HSE06 predicts that Pb3Hg3SeTeS4 (Cm, monoclinic) (remark: doubtful: it includes the strain energy of another functional's geometry) has a Pb$_3$Hg$_3$SeTe$_5$–Pb$_3$Hg$_3$SeS$_5$ mixing energy (Cm endmembers as reference) of 27.51 meV atom⁻¹.
LDA predicts that a nitrogen dopant on an oxygen site (1-fold site) in tetragonal MoPO5 (P4/n) (10% N-doped) has a calculated maximum gap around the Fermi energy of 1.532 eV and a calculated gap between the highest occupied and lowest unoccupied levels of 0.192 eV.